When a chlorine dopant on an oxygen site (Cl_O) (3-fold site) in V2O5 (vanadia) (space group C2/m, #12) (substituted fraction x = 1/20) is calculated with LDA (remark: doubtful: it includes the strain energy of another functional's geometry), the substitutional energy is 2.63 eV.

We ran MACE-MPA-0 (machine-learned potential) on a silicon dopant on a boron site (Si_B) in GaAlBN3 (space group P21, #4) (substituted fraction x = 1/6) and found that its substitutional energy is -0.28 eV.

We ran r²SCAN on a cadmium dopant on an indium site (Cd_In) (site 1 of 2) in Y9In3O2 (space group P-3m1, #164) (substituted fraction x = 1/6) and found that its substitutional energy is 0.66 eV.

We ran r2SCAN+D4 on a silver dopant on a zinc site (Ag_Zn) in wurtzite-derived zinc silicon nitride (substituted fraction x = 1/8) and found that its substitutional energy is 3.81 eV.

We ran MACE-MPA-0 (machine-learned potential) on a bismuth dopant on a tantalum site (Bi_Ta) in Ba4Ta2O9 (space group P63/m, #176) (substituted fraction x = 1/4) and found that its substitutional energy is 7.52 eV.

When Sr substituting for La (site 2 of 3) in La2O3 (space group R-3) (1 in 12) is calculated with PET-OMat-S (machine-learned potential), the substitutional energy is 3.36 eV.

When an yttrium dopant on a lanthanum site (Y_La) (6-fold site) in La4Ti3O12 (space group R-3, #148) (substituted fraction x = 1/12) is calculated with HSE06, the substitutional energy is 0.13 eV.

We ran PBEsol on a lutetium dopant on a vanadium site (Lu_V) in L12 VPt3 (substituted fraction x = 1/8) and found that its substitutional energy is -2.10 eV.

We ran PET-OMat-S (machine-learned potential) on Ti substituting for In in TlCu2InCl6 (space group R-3) (1 in 4) and found that its substitutional energy is -1.76 eV.

When a hafnium dopant on a zirconium site (Hf_Zr) (11-fold site) in Zr6AuBi2 (space group P31m, #157) (substituted fraction x = 1/18) is calculated with OFR2 (remark: doubtful: it includes the strain energy of another functional's geometry), the substitutional energy is 0.41 eV.

We ran PBEsol on a gallium dopant on an antimony site (Ga_Sb) in Pd2InSb (space group P-6m2, #187) (substituted fraction x = 1/8) (remark: doubtful) and found that its substitutional energy is 0.07 eV.

We ran HSE06 on a zinc dopant on a tin site (Zn_Sn) in Ti3Sn (space group Pm-3m, #221) (substituted fraction x = 1/8) and found that its substitutional energy is 1.11 eV.

We ran HSE06 on a tin dopant on a platinum site (Sn_Pt) in Cu3Au-type PtCu3 (substituted fraction x = 1/8) (remark: doubtful: it includes the strain energy of another functional's geometry) and found that its substitutional energy is 0.07 eV.

When a hafnium dopant on a niobium site (Hf_Nb) in NbCoAl (space group I4mm, #107) (substituted fraction x = 1/9) is calculated with HSE06 (remark: doubtful), the substitutional energy is -0.06 eV.

When Te substituting for S in Cs4SSe (space group R-3m) (1 in 4) is calculated with r2SCAN+rVV10, the substitutional energy is 0.31 eV.

When a manganese dopant on a magnesium site (Mn_Mg) in MgVO3 (space group Cmcm, #63) (substituted fraction x = 1/6) is calculated with r²SCAN, the substitutional energy is 2.06 eV.